Calculated properties

- Cs2PbZn2S4 (C2/m): r2SCAN average bond length from Cs to its 14 closest atoms 3.831 Å
- CsK2H6N3 (Cm): HSE06 average bond length from Cs to its 14 closest atoms 3.222 Å, average bond length from K to its 14 closest atoms 3.024 Å
- CsRbPbZn2S4 (Cm): r2SCAN average bond length from Cs to its 14 closest atoms 3.784 Å, average bond length from Rb to its 14 closest atoms 3.762 Å